- hydrogen interstitial defect in a-In-Si-O, In/Si = 5/1, 155-atom supercell, sample 5: r2SCAN + transition-state theory (remark: a learned potential made the glass; the activation energy is too high, to judge by measurements on In-Ga-Zn oxides) activation energy of the defect's diffusivity at charge +1, 100 to 400 °C 1.20 eV, log10 of the frequency factor D_0 for diffusion in cm²/s, charge +1, 100–400 °C -1.0
- oxygen vacancy in amorphous indium–zinc oxide (In:Zn atomic ratio 1:3), 153-atom supercell, sample 5: HISS + transition-state theory with r2SCAN prefactors (remark: a learned potential made the glass; not checked against measurements) activation energy of the defect's diffusivity at charge +2, 100 to 400 °C 1.53 eV, log10 of the frequency factor D_0 for diffusion in cm²/s, charge +2, 100–400 °C 0.3
- H interstitial in amorphous In-Ga-Zn-O (In:Ga:Zn = 2:1:2), 161-atom supercell, sample 6: DD-PBE0 + transition-state theory with r2SCAN prefactors (remark: a learned potential made the glass; the activation energy is too high, to judge by measurements) activation energy of the defect's diffusivity at charge +1, 100 to 400 °C 1.17 eV, log10 of the frequency factor D_0 for diffusion in cm²/s, charge +1, 100–400 °C -1.7